Computed values

isolated slab with 6 metal-atom layers built from bulk antipolar Pbca ZrO$_{2}$ in the (010) orientation, reference cell for hkl: 10.1 × 5.3 × 5.1 Å, adsorbate loading per face: 2 H$_{2}$O per 51 Å² by one-shot HSE06 on r²SCAN+rVV10 orbitals and geometries (remark: not checked against measurements; sensitive to the arrangement of H; the k-mesh can miss a band edge) → electron affinity from the bulk CBM, averaged over both surfaces 2.40 eV